DFT results

formula	symmetry	method	result
rhombohedral K$_2$ZnGeCl$_6$	R3, rhombohedral	PET-OMat-S (machine-learned potential)	elastic constant C44 3.66 GPa; Poisson's ratio (Hill average) 0.317; longitudinal speed of sound in a polycrystal 2.448 km/s; transverse speed of sound in a polycrystal 1.268 km/s; elastic Debye temperature 129.8 K
hexagonal LiBa$_2$AgAs$_2$	P$\bar{6}$m2, hexagonal	PET-OMAD-S+D3(BJ) (machine-learned potential)	elastic constant C44 34.04 GPa; Poisson's ratio (Hill average) 0.219; longitudinal speed of sound in a polycrystal 3.863 km/s; transverse speed of sound in a polycrystal 2.316 km/s; elastic Debye temperature 260.1 K
Al7PAs5Sb	R3m	PET-OMat-S (machine-learned potential)	elastic constant C44 33.30 GPa; Poisson's ratio (Hill average) 0.258; Vickers hardness (empirical estimate) 5.646 GPa; longitudinal speed of sound in a polycrystal 5.693 km/s; transverse speed of sound in a polycrystal 3.251 km/s; elastic Debye temperature 372.8 K
trigonal CeIrCoO$_6$	P312, trigonal	MACE-MPA-0 (machine-learned potential)	elastic constant C44 41.69 GPa; Poisson's ratio (Hill average) 0.366; longitudinal speed of sound in a polycrystal 5.294 km/s; transverse speed of sound in a polycrystal 2.433 km/s; elastic Debye temperature 353.1 K
trigonal MgSn$_2$Te$_3$	P$\bar{3}$m1, trigonal	MACE-MPA-0 (machine-learned potential)	elastic constant C44 30.57 GPa; Poisson's ratio (Hill average) 0.276; longitudinal speed of sound in a polycrystal 3.449 km/s; transverse speed of sound in a polycrystal 1.920 km/s; elastic Debye temperature 202.7 K
CaRuZn2	P4/mmm	PET-OMAD-S (machine-learned potential)	elastic constant C44 59.09 GPa; Poisson's ratio (Hill average) 0.273
cubic Ti$_2$WRu	Fm$\bar{3}$m, cubic	HSE06	elastic constant C44 27.15 GPa; Poisson's ratio (Hill average) 0.408; longitudinal speed of sound in a polycrystal 5.153 km/s; transverse speed of sound in a polycrystal 2.034 km/s; elastic Debye temperature 278.7 K
tetragonal CoFe$_8$	I4/mmm, tetragonal	PET-OMat-S (machine-learned potential)	elastic constant C44 165.9 GPa; Poisson's ratio (Hill average) 0.013; longitudinal speed of sound in a polycrystal 4.240 km/s; transverse speed of sound in a polycrystal 2.978 km/s; elastic Debye temperature 437.4 K